DFT results

Q: What does r²SCAN on HSE06 geometries give for Mo on Al's site in wurtzite AlN (space group P63mc) (charge -1, spin 2, about C1 symmetry, nucleus: Al with 4 N at 1.82 to 1.91 Å, 3.21 Å from the atom with the most spin) (remark: the isotropic part lacks core polarization)?
A: The isotropic hyperfine parameter a for ²⁷Al is 7.09 MHz and the ²⁷Al anisotropic hyperfine constant b (A∥ = a + 2b) is -0.46 MHz.

Task: estimate the HSE06 result for interstitial Ir in alpha-Al2O3 (space group R-3c) (charge -2, spin 1/2, about C1 symmetry, nucleus: Al with 6 O at 1.84 to 1.99 Å, 4.37 Å from the atom with the most spin) (remark: a lower, rearranged state exists; the isotropic part lacks core polarization).
Answer: isotropic hyperfine parameter a for ²⁷Al 40.6 MHz and ²⁷Al anisotropic hyperfine constant b (A∥ = a + 2b) 2.62 MHz